With HSE06 hybrid DFT, we obtain for a defect pair of a Zn dopant on an In site and a Zn dopant on an In site in cubic diindium trioxide (S = 1/2 center of charge -1 and roughly C1 symmetry, on one In site coordinated by 6 O at 2.18 Å on average and another by 6 O at 2.19 Å on average) (remark: this charge is never the stable one) a net spin on all the In atoms of -0.02 electrons, a net spin on all the O atoms of 1.01 electrons and a net spin on all the Zn atoms of 0.01 electrons.